{"compound": "I-42d ZnGeP2(101) on I-42d CuInS2(101), fit 2", "method": "r²SCAN+rVV10 with HSE06 band edges", "remark": "this method missed its lab check", "valence band offset (ZnGeP2 relative to CuInS2) [eV]": 0.38, "conduction band offset (ZnGeP2 relative to CuInS2) [eV]": 1.06}